Calculated properties

Formula, Case, Functional, Remark, Core-level Si 2p binding-energy shift (relative to the same atom without the defect) [eV]
SiO2 on the polar faces of 4H-SiC, Si atom (bonded to 3 C at 1.77 to 1.80 Å; 2.9 Å from the defect's centre; 1.3 Å into the 4H-SiC from the interface at the Si face (0001) of 4H-SiC) at interstitial H (charge +1; 1.1 Å into the amorphous SiO2 from the interface at the Si face (0001) of 4H-SiC) in a stack, HSE06 ΔSCF, atoms' shifts narrowly missed their lab check; one small model of the interface; the frozen core made Si's shifts 12% too large in test molecules, 1.16